DFT results

Within optB88-vdW, an orthorhombic zinc germanium dinitride(100) slab in Pna2$_1$, No. 33 (13.8 Å film) is found to have an ionization potential of 5.76 eV.
a tetragonal zirconium oxide sulfide(100) slab in P4/nmm, No. 129 (7.2 Å film) was studied in PBE, where its surface energy γ equals 0.76 J/m2.
A sheet of SnZnSe2 in R3m (2 layers) was studied in PBE0@PBE, where its theoretical energy band gap equals 2.00 eV.
Within PBEsol, TaNbC in P2/m, No. 10 (under +1% of biaxial strain in the (001) plane ({10-10} on the underlying hexagonal axes)) is found to have a lattice parameter along the a axis of 4.982 Å, a b lattice parameter of 3.133 Å and a cell parameter along the c axis of 5.333 Å.